LaBi2TiO6 (space group R3) was studied in PBE, where its volume equals 15 Å³/atom. Within PBE, 1201-type Sr2CuTlO5 is found to have a volume of 14 Å³/atom.